Simulation summary

DFT-r2SCAN gives Ba₅SrAuScHf₂Ti₂O₁₈ (Cm) a computed band gap of 2.00 eV. GW (G0W0 from HSE06) gives K4PbO3(O2) (P-1) (start: HSE06) a computed band gap of 3.98 eV.